{"formula": "Ta₃ReS₆Se₂", "sg": "#44", "case": "biaxial ε∥ = -3%, (010) plane", "xc": "optB88-vdW", "electronic DOS in a window of about ±0.4 eV centered on the Fermi energy [states/eV per atom]": 0.360}
{"formula": "Fe₂In", "sg": "#164", "case": "with the lattice vectors of Fe₂Al", "xc": "PET-OMat-S (machine-learned potential)", "B0 [GPa]": 309}